Calculated properties

low-density a-InGaZnO4 model with ρ = 4.75 g·cm⁻³, Ga atom (bonded to 4 O; 3.56 Å from the defect) at interstitial H (charge -1; as a hydroxyl; nearest metals Zn at 2.5 Å, In at 2.7 Å, In at 2.7 Å, Ga at 2.9 Å and Ga at 3.6 Å) by LAK on r2SCAN geometries (remark: such values missed their lab check; a learned potential made the glass; it may ionize in a larger cell; metals trap two of the electrons, and in HSE06 such forms are almost never as stable as charge +1) -> quadrupole interaction constant C_Q of the ⁷¹Ga nucleus 25.1 MHz